DFT results

Compound & Space group & System & Method & Density of states within about 0.4 eV of the Fermi energy [states/eV per atom] \\
\hline
TaNbW2 & P2/m & - & r²SCAN & 0.705 \\
actinium hydride AcH2 & #225 & point defect N_H, 1 in every 32 substituted & GGA-PBEsol & 0.294 \\
A15 Ti3Au & - & point defect Li_Au, 1 in every 8 substituted & r²SCAN & 1.056 \\
PbSi3C2Ge2 & Cmm2 & - & SCAN & 0.272 \\